Simulation summary

| crystal | case | functional | remark | segregation energy from a substitutional site in bulk Mo (negative if bound) [eV] |
|---|---|---|---|---|
| Ta at the Σ7 (321)[-111] symmetric tilt grain boundary in bcc Mo | substituting for Mo 0.8 Å from the boundary plane, one solute atom per 0.93 nm² | r2SCAN | this method missed its lab check | 0.11 |